Computed values

[GGA-PBE] tetragonal BP in I-4m2, tetragonal, point defect P_B⁰, biaxial ε_∥ = +1.6% on (001), 32 atoms/cell: average outward relaxation of the first-neighbor shell around the defect = 0.232 Å, largest displacement magnitude among host-lattice atoms = 0.233 Å
[PET-OMat-S (machine-learned potential)] orthorhombic ordered Zr0.5Ti0.5Si2 in Pmmn, orthorhombic: volume per atom = 15.6 Å³ per atom
[AM05] hexagonal InGa2P3 in P63mc, hexagonal: calculated band gap = 0.93 eV
[rev-vdW-DF2] monoclinic ordered SnSe0.5Te0.5 in C2/m, monoclinic: mean interlayer spacing ⟨d⟩ = 6.068 Å